First-principles data

Q: What does r2SCAN+rVV10 give for La4YON4 [Cm]?
A: The magnetization M is 0.00 Bohr magnetons per atom.

Q: What does r2SCAN meta-GGA give for Ti3TaW2C6 [P63mc]?
A: The magnetization M is 0.00 Bohr magnetons per atom.

Task: estimate the r2SCAN meta-GGA result for C7 Sc6 Ti3 [P3̄1m].
Answer: bulk modulus B0 142 GPa

Task: estimate the r2SCAN meta-GGA result for the (010) surface of Ba1 Ca1 F1 La1 O4 Zn1 [Fmmm].
Answer: surface formation energy 1.09 J/m²

Q: What does r2SCAN+rVV10 give for Al5 Be1 Cs2 Ge2 Ir8 [I4/mmm]?
A: The formation energy is -0.69 eV/atom.

Q: What does r2SCAN+rVV10 give for Ba2Sr2ZrW3O6N6 [Cc]?
A: The volume per atom is 13.9 Å3/atom.

Task: estimate the r2SCAN meta-GGA result for Ti8Os4Ir8Ge3Si5 [R3m].
Answer: formation energy -0.83 eV/atom

Task: estimate the r2SCAN meta-GGA result for the (001) surface of Cu5 Li1 P2 S8 [Pm].
Answer: surface formation energy 0.30 J/m²

Q: What does r2SCAN+rVV10 give for Be1 Si1 Sr2 [P6₃/mmc]?
A: The shear modulus is 17 GPa and the modulus of elasticity is 43 GPa.

Q: What does r2SCAN+U give for Na1 O28 S1 Ti7 V7 [P1]?
A: The calculated density is 3.66 g/cm³ and the E_hull (compound itself excluded from the hull) is 116 meV atom⁻¹.

Task: estimate the r2SCAN meta-GGA result for the (110) surface of Br24 Li6 Sb1 Sn8 [C2/c].
Answer: surface formation energy 0.08 J/m²

Task: estimate the r2SCAN meta-GGA result for CdSiAs₂ (cadmium silicon arsenide) [Pca2₁].
Answer: volume per atom 23.9 Å3/atom